Simulation summary

1. gaseous [(LiF)2]⁺, doublet, cation of: lithium fluoride dimer: ωB97X-D3(BJ) Hirshfeld charge on each Li atom 0.69 e, Hirshfeld charge on each F atom -0.19 e, Hirshfeld spin population on each Li atom 0.00, Hirshfeld spin population on each F atom 0.50